First-principles data

Q: What does MACE-MPA-0 (machine-learned potential) give for the Ta-Ni-Ga compound TaNiGa (I4mm, #107)?
A: The lowest optical phonon at the zone centre (negative if imaginary) is 123.1 cm⁻¹.

Q: What does r2SCAN give for Na2HgTe (sodium mercury telluride) (Fm-3m, #225)?
A: The energy of formation is -0.79 eV per atom.